Calculated properties

Ba2SnPbO6, (100) film, about 9 Å thick, with S for the outermost O by vdW-DF-C09 => work function Φ 6.39 eV